Simulation summary

[CCSD(T)//PBE0-D3(BJ)] gas-phase reaction SiH2(NEt2)2 + HF → SiH2F(NEt2) + HNEt2 (remark: not checked against measurements): reaction enthalpy at 298 K = -87.0 kJ/mol
[PW6B95-D3(BJ)//ωB97X-D3(BJ)] the gas-phase reaction SiCl(CH3)3 + B(OH)(OSiH3)2 → Si(CH3)3(OB(OSiH3)2) + HCl, second reactant: a molecular model of boron's hydroxyl; surface modeled: silica (remark: not checked against measurements): reaction enthalpy at 298 K = -3.3 kJ/mol
[CCSD(T)//ωB97X-D3(BJ)] reaction AlH(CH3)2(g) + SiHCl3(g) → Al(SiCl3)(CH3)2(g) + H2(g) (remark: not checked against measurements): reaction enthalpy at 298 K = -0.4 kJ/mol
[ωB97M-V//ωB97X-D3(BJ)] the gas-phase ligand exchange Cu(acac)2 + SiH2Cl2 → CuH(acac) + SiHCl2OC(CH3)(CHC(CH3)(O)), acac: acetylacetonate (remark: not checked against measurements): reaction enthalpy at 298 K = 69.2 kJ/mol, Gibbs energy of reaction at 100 °C and 1 bar = 62.2 kJ/mol, Gibbs energy of reaction at 200 °C and 1 bar = 59.8 kJ/mol, Gibbs energy of reaction at 300 °C and 1 bar = 57.3 kJ/mol, Gibbs energy of reaction at 400 °C and 1 bar = 54.7 kJ/mol
[r2SCAN+rVV10//PBE0-D3(BJ)] gas-phase reaction Ta(N(CH3)2)5 → Ta(CH3NCH2)(N(CH3)2)3 + HN(CH3)2 (remark: not checked against measurements): reaction enthalpy at 298 K = 107.1 kJ/mol
[PBE0-D3(BJ)] gas-phase reaction HiPr-amd → CH3CH(CH3)NC(CH3)NC(CH3)CH3 + H2, HiPr-amd: N,N'-diisopropylacetamidine (remark: not checked against measurements): reaction enthalpy at 298 K = 113.3 kJ/mol, reaction entropy at 298 K and 1 bar = 126 J/(mol K)
[r2SCAN+rVV10//PBE0-D3(BJ)] gas-phase reaction SiH3N(CH3)2 → SiH3NCH3 + CH3 (remark: not checked against measurements): reaction enthalpy at 298 K = 319.2 kJ/mol
[ωB97M-V//ωB97X-D3(BJ)] gas-phase ligand-exchange reaction WF6 + SiH3N(CH3)2 → W(N(CH3)2)F5 + SiH3F (remark: not checked against measurements): reaction enthalpy at 298 K = -58.2 kJ/mol, Gibbs energy of reaction at 100 °C and 1 bar = -60.3 kJ/mol, Gibbs energy of reaction at 200 °C and 1 bar = -60.1 kJ/mol, Gibbs energy of reaction at 300 °C and 1 bar = -59.7 kJ/mol, Gibbs energy of reaction at 400 °C and 1 bar = -59.3 kJ/mol
[RPBE//PBE0-D3(BJ)] the gas-phase reaction Al(CH3CH(CH2)CH3)Cl2 → Al(CH3)Cl2 + CH3CHCH2 (remark: not checked against measurements): reaction enthalpy at 298 K = 40.4 kJ/mol
[r2SCAN+rVV10//PBE0-D3(BJ)] gas-phase reaction Al(CH3CH(CH2)CH3)2(dmap) → Al(CH3NCH2CH(CH3)O)(CH3CH(CH2)CH3)2 + CH3, dmap: 1-dimethylamino-2-propoxide (remark: not checked against measurements): reaction enthalpy at 298 K = 275.7 kJ/mol
[PBE0-D3(BJ)//ωB97X-D3(BJ)] the gas-phase abstraction RuF5 + H → RuF4 + HF (remark: the same calculation in ωB97M-V missed its lab check on transition metals' reaction enthalpies): reaction enthalpy at 298 K = -304.2 kJ/mol
[ωB97M-V//ωB97X-D3(BJ)] the gas-phase silylation TaCl5 + Si2H6 → Ta(SiH3)Cl4 + SiH3Cl (remark: not checked against measurements): reaction enthalpy at 298 K = 24.5 kJ/mol, Gibbs energy of reaction at 100 °C and 1 bar = 19.4 kJ/mol, Gibbs energy of reaction at 200 °C and 1 bar = 18.6 kJ/mol, Gibbs energy of reaction at 300 °C and 1 bar = 17.8 kJ/mol, Gibbs energy of reaction at 400 °C and 1 bar = 17.1 kJ/mol